Compound  Symmetry  Theory  Remark  E_form [eV/atom]
La2PdGa  Amm2  HSE06 hybrid DFT  doubtful: it includes the strain energy of another functional's geometry  -0.75
Cu2ZnSiS2Te2  Fmm2  SCAN  doubtful: it includes the strain energy of another functional's geometry  -0.36
YRhAl5  P4/mmm  BLYP  -  -0.70
Ruddlesden–Popper antiperovskite Li7O2Br3  -  DFT (PBEsol)  -  -1.78
RbAuS  P-6m2  r2SCAN meta-GGA  -  -0.73
TaVPd10  C2/m  DFT (PBEsol)  -  -0.32
InGaAs2O8  P-1  optB86b-vdW  doubtful: it includes the strain energy of another functional's geometry  -1.53
ordered MoS1.5Se0.5  Pm  r2SCAN+D3(BJ)  -  -0.99
Cd4Hg2STe5  P3m1  r2SCAN meta-GGA  -  -0.44
LaIn2Al  P4/mmm  rVV10  -  -0.37
BaRuPb2O6  R-3  DFT (PBEsol)  -  -1.40
TlIn2H3F6  C2/m  DFT-LDA  doubtful: it includes the strain energy of another functional's geometry  -1.75